At the PBEsol level, Ge substituting for Ga (site 1 of 2) in defect chalcopyrite HgGa2Te4 (space group I-4) (1 in 10) shows a substitution energy of 1.10 eV.